Within r²SCAN, an O atom (neighbours Ga at 1.88 Å (which has 4 O), In at 2.10 Å (6 O), Zn at 2.22 Å (5 O), In at 2.36 Å (5 O); 2.82 Å from the defect) at an O vacancy (charge +2; the missing O was bonded to 1 In, 1 Ga and 2 Zn; nearest metals In at 2.3 Å, Zn at 2.4 Å, Zn at 2.5 Å, Ga at 2.8 Å and Zn at 3.4 Å) in low-density a-InGaZnO4 (ρ = 5.24 g/cm³) (remark: such values missed their lab check; a learned potential made the glass) is found to have a quadrupole coupling C_Q of ¹⁷O of 2.66 MHz and a field-gradient asymmetry η of 0.69.